First-principles data

HISS predicts that a vacant Si site near the boundary between SiO2 and a Si(110) substrate (4.7 Å into the Si from interface 1, Si coordination 4) (remark: one site in one model; the same calculation in HSE06 missed its lab check) has an Et − Ev (0/-1), Si of 0.94 eV and an Et − Ev (-1/-2), Si of 1.40 eV.